Within hybrid DFT (HSE06), the tin-vacancy pair (SnHf–VO) in monoclinic hafnium oxide (P2_1/c, no. 14) (most stable configuration of each charge state) (remark: not checked against measurements) is found to have a ΔV_rel (q = +2, EF = EV) of 0.1 Å^3, a ΔV_rel (q = +2, EF = EC) of 0.2 Å^3, a strain derivative of the defect formation energy, dE_f/dε, for biaxial tension in the (001) plane, q = +2, EF at the VBM of 45 meV/% and a strain coefficient of the formation energy for uniaxial stress along [100], tension positive, charge state q = +2, EF = VBM of 44 meV/%.
A platinum dopant on a silicon site (PtSi) in 4H-silicon carbide (most stable configuration of each charge state) was studied in DFT (r2SCAN) (remark: the spin is unsure; not checked against measurements), where its defect relaxation volume for q = 0 equals 7.0 Å^3, its rate of change of formation energy with (001) in-plane biaxial tensile strain at charge 0 equals -148 meV/%, its strain sensitivity of the defect formation energy under [100] uniaxial tensile stress, signed minimum over orientations (q = 0) equals -104 meV/% and its highest slope of formation energy vs. tensile strain among defect orientations, uniaxial stress along [100], charge 0 equals -37 meV/%.
Within hybrid DFT (HSE06), the carbon-carbon pair (CAl–CAl) in alpha-alumina (most stable configuration of each charge state) (remark: an unsure charge correction; not checked against measurements) is found to have a ΔV_rel (q = +4, EF = EV) of 8.1 Å^3 and a ΔV_rel (q = +4, EF = EC) of 41.0 Å^3.